Simulation summary

Q: What does hybrid DFT (HSE06) give for In_Si defect near the interface between amorphous SiO2 and the amorphous InGaZnO4 beneath it (5.5 Å into the amorphous SiO2 from interface 1, at a site bonded to 4 O) (remark: one site in one model; shallow levels aren't counted)?
A: The stable charge state at the VBM of amorphous InGaZnO4 is 1 e and the most stable charge state when EF lies at the CBM of a-InGaZnO4 is -1 e.

Q: What does DFT (r2SCAN) give for N_O defect near the interface between amorphous Al2O3 and the amorphous InGaZnO4 beneath it (2.6 Å into the amorphous Al2O3 from interface 2, at a site bonded to 2 Al) (remark: one site in one model; shallow levels aren't counted; a charge that is stable in HSE06 wasn't tried in r2SCAN; its depth differs with its charge)?
A: The stable charge state at the VBM of amorphous InGaZnO4 is 2 e and the most stable charge state when EF lies at the CBM of a-InGaZnO4 is 0.00 e.